First-principles data

* orthorhombic barium copper hafnium sulfide (BaCu2HfS4) (#23): DFT-r2SCAN hole effective mass m_h* harmonically averaged over directions 0.638 m_e
* rhombohedral lead tin telluride (Pb6SnTe7) (#166): DFT (LDA) (remark: doubtful: it includes the strain energy of another functional's geometry) ΔE_f -0.35 eV atom⁻¹
* tetragonal Ca-Cu-Sn compound Ca3CuSn2 (#123): SevenNet-l3i5 (machine-learned potential) incompressibility 38 GPa
* δ′-NbN, -0.5% biaxial strain parallel to (11-20): PET-OMat-S (machine-learned potential) lowest zone-centre optic mode frequency (negative when imaginary) 183.2 cm^-1
* orthorhombic Ag2GeTe3 (#36): PET-OMat-S (machine-learned potential) lowest zone-centre optic mode frequency (negative when imaginary) 18.25 cm^-1, mean κ_lat (T = 300 K) 0.731 W/(m·K), mean κ_lat of the monoisotopic crystal at T = 300 K 0.733 W/(m·K)
* tetragonal NbSi4C5 (#82): PET-OMAD-S (machine-learned potential) incompressibility 200 GPa
* hexagonal Ti-Zn compound Ti4Zn3 (#191): DFT-r2SCAN volume 15.4 A^3/atom
* rhombohedral Al5P3Sb2 (#160): DFT-r2SCAN (remark: without LO-TO splitting) highest optical phonon frequency at Γ 450 cm^-1
* orthorhombic sodium silver oxide (Na3AgO2) (#72): DFT-HSE06 theoretical energy band gap 2.28 eV
* BaZnO2 (Cmcm): SevenNet-0+D3(BJ) (machine-learned potential) ΔE_f -2.12 eV atom⁻¹
* cubic Ca3PBr3 (#221), uniaxially strained by -1% along [001]: DFT-HSE06 theoretical lowest direct band-gap energy E_dir 2.475 eV
* cubic Hf-Au-Cu-Zn compound HfAuCuZn (#216): WC (remark: without LO-TO splitting) highest optical phonon frequency at Γ 169 cm^-1
* Al2Te5 (I4/m): PET-OMAD-S (machine-learned potential) ΔE_f -0.29 eV atom⁻¹
* CsNaTe (P-6m2): DFT-HSE06 elastic stiffness c13 4.50 GPa, elastic stiffness c33 20.50 GPa, elastic stiffness c44 5.32 GPa, Poisson's ratio (Voigt–Reuss–Hill average) 0.272, longitudinal sound speed in the polycrystalline material 2.578 km s⁻¹, transverse wave speed c_T in a polycrystalline solid 1.443 km s⁻¹
* orthorhombic In2Al3As3P2 (#44), at 6 GPa: DFT-PBEsol (remark: without LO-TO splitting) highest optical phonon frequency at Γ 438 cm^-1
* tetragonal W-Ir-Co compound W2IrCo (#123): HSEsol theoretical energy band gap 0.00 eV